Computed values

Bi substituting for Si (next to 5 Ge and 5 W) in WGeSi (Cm) (1 in 12) was studied in AM05, where its density of states within about 0.4 eV of the Fermi level equals 0.215 states/eV per atom.
A gold-for-nickel substitution in NiPd (P-6m2, no. 187) (1 in every 18 substituted) was studied in DFT-PBEsol, where its density of states within about 0.4 eV of the Fermi level equals 1.623 states/eV per atom, its spin polarisation near the Fermi level equals -60.29 % and its largest spin moment on one atom equals 0.785 μB.
Within PBE+D3(BJ), TiSeTe (P-3m1, no. 164) (at a (0001) biaxial strain of +1%, indices referred to the ordered structure's axes) is found to have a density of states within about 0.4 eV of the Fermi level of 0.622 states/eV per atom.
A (10-10) slab of hcp Zn (film thickness 11.3 Å) was studied in LDA (VWN) (remark: doubtful), where its density of states within about 0.4 eV of the Fermi level equals 0.257 states/eV per atom.
Ge3C (P63mc) was studied in PBE+D3 (remark: doubtful), where its density of states within about 0.4 eV of the Fermi level equals 0.177 states/eV per atom.
Within DFT-PBE, Cd substituting for Ga in Mo6GaAl (Pm-3) (1 in 4) is found to have a density of states within about 0.4 eV of the Fermi level of 0.445 states/eV per atom.
Within DFT-PBEsol, an iron-for-nickel substitution in Ni$_{2}$LaGe$_{2}$ (I4/mmm, no. 139) (1 in every 10 substituted) is found to have a density of states within about 0.4 eV of the Fermi level of 0.761 states/eV per atom, a spin polarisation near the Fermi level of -5.96 %, a net spin moment of the cell of 2.635 μB and a largest spin moment on one atom of 1.809 μB.
An indium-for-platinum substitution (site 1 of 3) in Pt$_{4}$Y$_{3}$ (R-3, no. 148) (1 in every 16 substituted) was studied in DFT-PBEsol, where its density of states within about 0.4 eV of the Fermi level equals 0.507 states/eV per atom.
A cobalt-for-iron substitution in PdFe (R-3m, no. 166) (1 in every 16 substituted) was studied in DFT-PBE, where its density of states within about 0.4 eV of the Fermi level equals 0.976 states/eV per atom, its spin polarisation near the Fermi level equals -65.05 %, its net spin moment of the cell equals 49.76 μB and its largest spin moment on one atom equals 2.931 μB.
Within PBE+D3(BJ), a neutral molybdenum vacancy (site 1 of 2) in Mo$_{2}$WNbS$_{8}$ (P3m1, no. 156) (calculated in a cell of 36 atoms) is found to have a density of states within about 0.4 eV of the Fermi level of 0.412 states/eV per atom.
NbW3S4Se4 (P3m1) was studied in LAK, where its density of states within about 0.4 eV of the Fermi level equals 0.185 states/eV per atom.
Within DFT-PBEsol, Nb$_{2}$Ta$_{2}$CN$_{3}$ (P3m1, no. 156) is found to have a density of states within about 0.4 eV of the Fermi level of 0.286 states/eV per atom.
Within DFT-PBE, a neutral carbon interstitial in AlZr$_{2}$ (I4/mcm, no. 140) (24-atom simulation cell, -0.8% equibiaxial strain parallel to (001)) is found to have a density of states within about 0.4 eV of the Fermi level of 0.941 states/eV per atom.
Within DFT-PBEsol, a (11-20) slab of niccolite (NiAs) (film thickness 3.6 Å) is found to have a density of states within about 0.4 eV of the Fermi level of 0.511 states/eV per atom.
Within r²SCAN+D3(BJ), Bi substituting for Ti in 1T-TiS2 (P-3m1) (1 in 9) (remark: doubtful) is found to have a density of states within about 0.4 eV of the Fermi level of 0.180 states/eV per atom.
Within DFT-PBE, an aluminum-for-iridium substitution (site 1 of 2) in Ir$_{3}$WO$_{8}$ (Immm, no. 71) (1 in every 6 substituted) is found to have a density of states within about 0.4 eV of the Fermi level of 0.433 states/eV per atom.
Ni$_{12}$CoFeMn$_{2}$ (I4/mmm, no. 139) was studied in DFT-PBEsol, where its density of states within about 0.4 eV of the Fermi level equals 1.010 states/eV per atom, its spin polarisation near the Fermi level equals -38.27 %, its largest spin moment on one atom equals 3.152 μB and its energy of mixing from MnCoNi6 and MnFeNi6 in the P4/mmm structure equals 1.672 meV/atom.
A gallium-for-germanium substitution in GeSi$_{2}$C$_{2}$Sn (P3m1, no. 156) (x_Ga = 11.1%) was studied in DFT-PBE, where its density of states within about 0.4 eV of the Fermi level equals 0.126 states/eV per atom.
A neutral antimony vacancy in TiSb$_{2}$ (I4/mcm, no. 140) (calculated in a cell of 24 atoms) was studied in DFT-PBEsol, where its density of states within about 0.4 eV of the Fermi level equals 0.595 states/eV per atom.
A boron-for-carbon substitution (site 1 of 2) in MoHfC (P31m, no. 157) (1 in every 9 substituted) was studied in DFT-PBE, where its density of states within about 0.4 eV of the Fermi level equals 0.541 states/eV per atom.
B2 AlNi was studied in LDA (VWN), where its density of states within about 0.4 eV of the Fermi level equals 0.424 states/eV per atom.
Within DFT-PBE, a barium-for-lanthanum substitution in Ru$_{2}$LaP$_{2}$ (I4/mmm, no. 139) (1 in every 5 substituted) is found to have a density of states within about 0.4 eV of the Fermi level of 0.511 states/eV per atom.
An antimony-for-silicon substitution (site 3 of 3) in MoSi$_{3}$C$_{4}$ (P3m1, no. 156) (1 in every 12 substituted) was studied in r²SCAN+SOC, where its density of states within about 0.4 eV of the Fermi level equals 0.306 states/eV per atom.
Within DFT-r2SCAN, an antimony-for-germanium substitution (site 3 of 4) in Pt$_{2}$GeSi (Pm, no. 6) (x_Sb = 12.5%) is found to have a density of states within about 0.4 eV of the Fermi level of 0.272 states/eV per atom.